We ran HSE06 on a Ga vacancy near the HfO₂/GaN(0001) interface (GaN (0001̄) N-face against HfO₂, interface 2, 4.2 Å into GaN, site bonded to 4 N) (remark: one site in one model; this method missed its lab check) and found that its transition level above valence band of GaN (-1/-2) is 1.60 eV, its transition level below conduction band of GaN (-1/-2) is 1.61 eV, its transition level above valence band of amorphous HfO2 (-1/-2) is 2.24 eV, its transition level below conduction band of amorphous HfO2 (-1/-2) is 3.32 eV, its transition level above valence band of GaN (-2/-3) is 2.02 eV and its transition level below conduction band of GaN (-2/-3) is 1.19 eV.